DFT results

According to r2SCAN+rVV10, a surface Ru atom (bonded to 9 Ru, and to O of the adsorbate; level with the adsorbate-free surface's top heavy atom) beside intact adsorbed butanal on bare Ru(0001) (coverage 0.99 per nm²) has a shortest bond length Ru-Ru of 2.58 Å, a longest bond length Ru-Ru of 2.74 Å and a bond length Ru-O (to the adsorbate) of 2.12 Å.